DFT results

ZnLaSi (space group No. 109) by HISS => electronic density of states near the Fermi level (within about 0.4 eV) 0.478 states/eV per atom
Al₃Co₃Si (space group No. 166) by DFT-PBEsol => electronic density of states near the Fermi level (within about 0.4 eV) 0.562 states/eV per atom, spin polarization near EF -0.43 %, maximum site-projected spin moment 0.292 μ_B
BiAgLa₂ (space group No. 123), neutral Bi vacancy defect (Vac_Bi), supercell of 32 atoms by DFT-PBEsol => electronic density of states near the Fermi level (within about 0.4 eV) 0.982 states/eV per atom
K2NiF4-type distrontium ruthenate, Ru-site Re (Re_Ru), site fraction 1/5 by HISS (remark: doubtful: the cell isn't fully relaxed) => electronic density of states near the Fermi level (within about 0.4 eV) 0.024 states/eV per atom, spin polarization near EF -99.89 %, total spin moment per cell 9 μ_B, maximum site-projected spin moment 1.151 μ_B